Calculated properties

We ran r²SCAN on r²SCAN+rVV10 geometries on a Cl atom (in Cl3Si; bonded to Si; Cl-Si 2.21 Å) of the adsorbed product of the step N-H* + SiCl4 → N-SiCl3* + HCl on AlN(10-10) with one NH₂ adsorbed at each top-layer Al site and one H at each top-layer N site (at a coverage of 1.08/nm²) (remark: the product may have lower forms) and found that its Bader effective charge of chlorine in the ground state is -0.77 e, its q_Bader(Cl) with the core hole (hole charge included) is 0.01 e and its core-hole-induced increase in the adsorbate's Bader electron count (overestimates CT) is 0.14. We ran r²SCAN on r²SCAN+rVV10 geometries on a Cl atom (in Cl3OW; bonded to W) of reacted WOCl4 (split into Cl3OW (on Mo) and Cl (on Mo)) on pristine Mo(110) (at a coverage of 0.89/nm²) (remark: other products may be lower) and found that its Bader effective charge of chlorine in the ground state is -0.56 e, its q_Bader(Cl) with the core hole (hole charge included) is 0.01 e and its core-hole-induced increase in the adsorbate's Bader electron count (overestimates CT) is 0.84.